{"compound": "Li2 Na1 Ni2 O4", "space_group": "#12", "method": "r2SCAN+U", "E_form [eV/atom]": -1.47}
{"compound": "N7 Sc5 Ti4", "space_group": "#166", "method": "r²SCAN", "E_form [eV/atom]": -1.87}
{"compound": "Ag2 Ge1 S4 Zn1", "space_group": "#7", "measured": "Ag2 Ge1 S4 Zn1 (phase not stated): formation enthalpy = -449.2 kJ/mol (298.15 K, from equilibrium with GeS, GeS2 and ZnS, extrapolated from about 500 K, EMF of galvanic cells)", "method": "r²SCAN", "E_form [eV/atom]": -0.48}
{"compound": "Hf5 Zn6 Zr1", "space_group": "#65", "method": "r²SCAN", "E_form [eV/atom]": -0.25}
{"compound": "LiAlO2", "space_group": "I41/amd", "measured": "LiAlO2 (phase not stated): formation enthalpy = -1190 kJ/mol (298 K)", "method": "r²SCAN", "E_form [eV/atom]": -2.95}
{"compound": "Ba4 Hf1 N4", "space_group": "#2", "method": "r²SCAN", "E_form [eV/atom]": -1.04}
{"compound": "Na2Sc6Hf3N6", "space_group": "P63/mmc", "method": "r2SCAN+rVV10", "E_form [eV/atom]": -1.53}
{"compound": "Hg2Tl7", "space_group": "P-3m1", "method": "r2SCAN+rVV10", "E_form [eV/atom]": 0.00}
{"compound": "Fe8 Ga1", "space_group": "#139", "method": "r²SCAN", "E_form [eV/atom]": -0.04}
{"compound": "K2Mo2O7", "space_group": "Cmce", "method": "r²SCAN", "E_form [eV/atom]": -2.24}
{"compound": "Ca1 Ga1 Ge1 O6 Y1", "space_group": "#7", "method": "r2SCAN+rVV10", "E_form [eV/atom]": -2.82}
{"compound": "Au2 Rh2 Sc3", "space_group": "#139", "method": "r²SCAN", "E_form [eV/atom]": -0.92}